DFT results

r2SCAN with spin–orbit coupling gives CuHfSiAs (space group P4/nmm, No. 129) (remark: The undoped crystal's own electrons and holes change the coefficient by 10 μV/K or more up to 10²¹ per cm³ at 300 K, up to 10²¹ at 600 K and up to 10²¹ at 900 K, and the second set's often at heavier doping and lower temperature too. Those values, of which some even have their sign reversed, hang on the overlap, and on giving electrons and holes the same relaxation time. r2SCAN can close a real gap) a undoped conductivity over relaxation time (300 K) of 240 ×10¹⁸ per Ω m s, a undoped conductivity over relaxation time (600 K) of 240 ×10¹⁸ per Ω m s and a undoped conductivity over relaxation time (900 K) of 240 ×10¹⁸ per Ω m s.